Calculated properties

monoclinic ZrO₂, Si at the Zr position (Si_{Zr}), neutral, Si relaxed off the site
functional: DFT (PBEsol)
shortest Si–O distance among the neighbors of Si and of its initial site: 1.66 Å
longitudinal spring constant between silicon and its nearest oxygen atom among the neighbors of its relaxed and initial positions: 18.3 eV/Å²
interatomic distance from Si to its 2nd nearest O among the neighbours of Si and of its original site: 1.67 Å
spring constant for stretching between silicon and the 2nd closest oxygen atom adjacent to it or to its initial position: 16.7 eV/Å²
silicon–oxygen separation (3rd closest O atom neighbouring Si or its initial position): 1.71 Å
stretching constant k(Si–O) for the 3rd nearest O among atoms neighboring Si or its starting site: 12.0 eV/Å²